{"formula": "Ca4Ag3AuP4", "sg": "Imm2", "xc": "HSE", "V/N [Å^3/atom]": 21}
{"formula": "Al3Ni2", "sg": "Immm", "case": "-2% biaxial strain in the (100) plane", "xc": "GGA-PBEsol", "V/N [Å^3/atom]": 13}